Computed values

- NiPS3 (C2/m): MS2 net magnetic moment μ 0.0 μB/atom
- VWS₂Te₂ (P-6m2): PBE net magnetic moment μ 0.2 μB/atom
- MnTe (P63/mmc), +2% uniaxial strain along [11-20]: HSEsol (remark: not the ground state) net magnetic moment μ 2.3 μB/atom
- Co2Si (Pnma): LDA net magnetic moment μ 0.1 μB/atom
- Li2CuW2O8 (P-1), +3% uniaxial strain along [100]: revPBE net magnetic moment μ 0.1 μB/atom
- Co3Ni3Sb2 (P4mm): LDA net magnetic moment μ 0.1 μB/atom
- Mn2SeTe (P-6m2), -1.2% biaxial strain in the (0001) plane: PBEsol net magnetic moment μ 0.0 μB/atom
- B2 cobalt monosilicide: WC net magnetic moment μ 0.3 μB/atom
- NiCs₂O₂ (I4/mmm): PBE net magnetic moment μ 0.4 μB/atom
- IrRu (Pm-3m): WC net magnetic moment μ 0.5 μB/atom
- Ta2ZrTiO8 (Pmm2): PBEsol (remark: doubtful) net magnetic moment μ 0.2 μB/atom
- InNiAuMn (F-43m): PBEsol net magnetic moment μ 1.0 μB/atom